Within BLYP, MoCo2 (Immm) (+2% biaxial strain in the (001) plane) is found to have a density of states within about 0.2 eV of the Fermi level of 1.392 states/eV per atom, a mean Fermi velocity of 2.672 10⁵ m/s, a spin polarisation near the Fermi level of -41.33 % and a largest spin moment on one atom of 0.697 μB.
SrPt<sub>2</sub>Cd<sub>3</sub> (P6/mmm) was studied in DFT (PBEsol), where its density of states within about 0.2 eV of the Fermi level equals 0.375 states/eV per atom, its shear modulus (Hill average) equals 35.81 GPa, its Young's modulus (Hill average) equals 94.86 GPa, its elastic constant C11 equals 115.7 GPa, its elastic constant C12 equals 55.95 GPa and its elastic constant C13 equals 79.73 GPa.
VNb<sub>2</sub>Mn<sub>3</sub> (P4/mmm) was studied in LDA (VWN), where its density of states within about 0.2 eV of the Fermi level equals 0.402 states/eV per atom.
Zr2Ti3Ir (R-3m) was studied in HISS, where its density of states within about 0.2 eV of the Fermi level equals 0.969 states/eV per atom.
Within DFT (LDA), TaMo<sub>2</sub> (Cmme) is found to have a density of states within about 0.2 eV of the Fermi level of 0.558 states/eV per atom.
CdY<sub>2</sub>ScN (P4/mmm) (at the lattice parameters of MgY<sub>2</sub>ScN) was studied in optB88-vdW, where its density of states within about 0.2 eV of the Fermi level equals 0.747 states/eV per atom.
Within hybrid DFT (HSE06), Nb3Pd (Pm-3n) is found to have a density of states within about 0.2 eV of the Fermi level of 0.731 states/eV per atom.
HgP<sub>2</sub> (C2/m) was studied in DFT (r2SCAN), where its density of states within about 0.2 eV of the Fermi level equals 0.351 states/eV per atom and its mean Fermi velocity equals 7.627 10⁵ m/s.
Within hybrid DFT (HSE06), Au<sub>2</sub>Ag<sub>2</sub>SnSb (R3m) is found to have a density of states within about 0.2 eV of the Fermi level of 0.333 states/eV per atom.
ordered Zr<sub>0.5</sub>Ti<sub>0.5</sub>NiGe<sub>2</sub> (P4mm) (at a pressure of 10 GPa) was studied in DFT (LDA), where its density of states within about 0.2 eV of the Fermi level equals 0.637 states/eV per atom.
Within hybrid DFT (HSE06), InAlGa₂N₃As (Pm, No. 6) is found to have a density of states within about 0.2 eV of the Fermi level of 0.045 states/eV per atom.
Within hybrid DFT (HSE06), VPd<sub>3</sub>Se<sub>4</sub> (P-43m) (at the lattice parameters of VNi<sub>3</sub>Se<sub>4</sub>) is found to have a density of states within about 0.2 eV of the Fermi level of 0.892 states/eV per atom.